When trigonal MgCd$_2$Zn$_3$O$_6$ (P31m) is calculated with SevenNet-0 (machine-learned potential), the polycrystalline shear modulus in the Voigt-Reuss-Hill approximation is 32.01 GPa, the polycrystalline Young's modulus (Hill) is 87.82 GPa, the elastic constant C$_{11}$ is 158.0 GPa, the elastic constant C$_{12}$ is 94.62 GPa, the elastic constant C$_{13}$ is 87.87 GPa and the elastic constant C$_{33}$ is 172.2 GPa.

We ran PET-OMAD-S (machine-learned potential) on trigonal HfWC (P31m) and found that its polycrystalline shear modulus in the Voigt-Reuss-Hill approximation is 131.1 GPa, its polycrystalline Young's modulus (Hill) is 333.2 GPa, its elastic constant C$_{11}$ is 406.1 GPa, its elastic constant C$_{12}$ is 144.3 GPa, its elastic constant C$_{13}$ is 168.6 GPa and its elastic constant C$_{33}$ is 412.7 GPa.

We ran DFT (PBEsol) on rhombohedral LiYS$_2$ (R$\bar{3}$m) and found that its polycrystalline shear modulus in the Voigt-Reuss-Hill approximation is 32.37 GPa, its polycrystalline Young's modulus (Hill) is 80.49 GPa, its ν (Hill average) is 0.243, its aggregate compressional wave velocity V$_P$ is 5.309 km/s, its v$_t$ (polycrystal) is 3.092 km/s and its Debye characteristic temperature from elastic data is 378.7 K.

When orthorhombic HfZrW$_2$Ag$_2$ (Imma) is calculated with PET-OMat-S (machine-learned potential), the polycrystalline shear modulus in the Voigt-Reuss-Hill approximation is 54.43 GPa, the polycrystalline Young's modulus (Hill) is 145.4 GPa, the Γ-point frequency of the computational cell's topmost phonon branch is 207.7 1/cm, the mixing energy relative to HfWAg and ZrWAg in the P4/nmm structure is 3.436 meV/atom, the ν (Hill average) is 0.336 and the aggregate compressional wave velocity V$_P$ is 4.134 km/s.

We ran DFT (r2SCAN) on Ag2BiSbF8 (I4/mmm) and found that its polycrystalline shear modulus in the Voigt-Reuss-Hill approximation is 26.86 GPa, its polycrystalline Young's modulus (Hill) is 72.85 GPa, its ν (Hill average) is 0.356, its aggregate compressional wave velocity V$_P$ is 4.297 km/s, its v$_t$ (polycrystal) is 2.030 km/s and its Debye characteristic temperature from elastic data is 276.8 K.

When Au5Ag2 (C2/c) is calculated with EAM (force field), the polycrystalline shear modulus in the Voigt-Reuss-Hill approximation is 31.78 GPa, the polycrystalline Young's modulus (Hill) is 88.96 GPa, the ν (Hill average) is 0.400, the aggregate compressional wave velocity V$_P$ is 3.361 km/s, the v$_t$ (polycrystal) is 1.373 km/s and the Debye characteristic temperature from elastic data is 180.3 K.

When Be2Ge2PSb2As (P1) is calculated with MACE-MPA-0+D3(BJ) (machine-learned potential), the polycrystalline shear modulus in the Voigt-Reuss-Hill approximation is 33.26 GPa, the polycrystalline Young's modulus (Hill) is 86.74 GPa, the Γ-point frequency of the computational cell's topmost phonon branch is 560.0 1/cm, the mixing energy relative to Be$_2$Ge$_2$PAs$_3$ and Be$_2$Ge$_2$PSb$_3$ in the C2 structure is 2.989 meV/atom, the ν (Hill average) is 0.304 and the aggregate compressional wave velocity V$_P$ is 4.858 km/s.

We ran PET-OMat-S (machine-learned potential) on Mn2FeSn (F-43m) and found that its polycrystalline shear modulus in the Voigt-Reuss-Hill approximation is 54.01 GPa, its polycrystalline Young's modulus (Hill) is 140.0 GPa, its elastic constant C$_{11}$ is 147.9 GPa, its elastic constant C$_{12}$ is 97.56 GPa, its elastic constant C$_{44}$ is 89.52 GPa and its ν (Hill average) is 0.296.

When cubic CsRbV$_2$N$_4$ (F$\bar{4}$3m) is calculated with hybrid DFT (HSE06), the polycrystalline shear modulus in the Voigt-Reuss-Hill approximation is 48.35 GPa, the polycrystalline Young's modulus (Hill) is 127.9 GPa, the elastic constant C$_{11}$ is 162.7 GPa, the elastic constant C$_{12}$ is 98.40 GPa, the elastic constant C$_{44}$ is 63.61 GPa and the ν (Hill average) is 0.322.

When PbZnPt₃Sb (Amm2, No. 38) is calculated with SevenNet-l3i5 (machine-learned potential), the polycrystalline shear modulus in the Voigt-Reuss-Hill approximation is 22.06 GPa, the polycrystalline Young's modulus (Hill) is 61.29 GPa, the Γ-point frequency of the computational cell's topmost phonon branch is 188.2 1/cm, the mixing energy relative to Pt$_3$ZnSb$_2$ and Pt$_3$ZnPb$_2$ in the Cmcm structure is 17.97 meV/atom, the ν (Hill average) is 0.389 and the aggregate compressional wave velocity V$_P$ is 3.042 km/s.

When MoCo2Ni (I-4m2) is calculated with PET-OMat-S (machine-learned potential), the polycrystalline shear modulus in the Voigt-Reuss-Hill approximation is 105.8 GPa, the polycrystalline Young's modulus (Hill) is 273.1 GPa, the elastic constant C$_{11}$ is 302.7 GPa, the elastic constant C$_{12}$ is 175.9 GPa, the elastic constant C$_{13}$ is 171.4 GPa and the elastic constant C$_{33}$ is 317.7 GPa.

When cubic MgZrCo$_2$ (Fm$\bar{3}$m) is calculated with EAM (force field), the polycrystalline shear modulus in the Voigt-Reuss-Hill approximation is 42.06 GPa, the polycrystalline Young's modulus (Hill) is 114.4 GPa, the elastic constant C$_{11}$ is 161.3 GPa, the elastic constant C$_{12}$ is 123.7 GPa, the elastic constant C$_{44}$ is 71.47 GPa and the ν (Hill average) is 0.360.

When orthorhombic SrGaSb (Pnma) is calculated with PET-OMAD-S (machine-learned potential), the polycrystalline shear modulus in the Voigt-Reuss-Hill approximation is 20.35 GPa, the polycrystalline Young's modulus (Hill) is 51.78 GPa, the ν (Hill average) is 0.272, the aggregate compressional wave velocity V$_P$ is 3.519 km/s, the v$_t$ (polycrystal) is 1.968 km/s and the Debye characteristic temperature from elastic data is 211.3 K.

When monoclinic Ag$_4$Hg$_2$Sn$_2$Se$_3$STe$_4$ (Cm) is calculated with PET-OMAD-S (machine-learned potential), the polycrystalline shear modulus in the Voigt-Reuss-Hill approximation is 12.48 GPa, the polycrystalline Young's modulus (Hill) is 34.31 GPa, the Γ-point frequency of the computational cell's topmost phonon branch is 289.2 1/cm, the mixing energy relative to Ag$_2$HgSnSe$_2$Te$_2$ and Ag$_2$HgSnS$_2$Te$_2$ in the Fmm2 structure is -0.417 meV/atom, the ν (Hill average) is 0.374 and the aggregate compressional wave velocity V$_P$ is 3.094 km/s.

When monoclinic Sn$_3$S$_5$Se (Cm) is calculated with PET-MAD-S 1.6+D3(BJ) (machine-learned potential), the polycrystalline shear modulus in the Voigt-Reuss-Hill approximation is 21.70 GPa, the polycrystalline Young's modulus (Hill) is 54.95 GPa, the Γ-point frequency of the computational cell's topmost phonon branch is 343.2 1/cm and the ν (Hill average) is 0.266.

When monoclinic SrPbZr$_3$O$_8$ (Cm) is calculated with LC-ωPBE, the polycrystalline shear modulus in the Voigt-Reuss-Hill approximation is 44.23 GPa, the polycrystalline Young's modulus (Hill) is 116.0 GPa, the Γ-point frequency of the computational cell's topmost phonon branch is 669.0 1/cm, the mixing energy relative to Sr$_2$Zr$_3$O$_8$ and Pb$_2$Zr$_3$O$_8$ in the C2/m structure is 3.375 meV/atom, the ν (Hill average) is 0.311 and the aggregate compressional wave velocity V$_P$ is 5.311 km/s.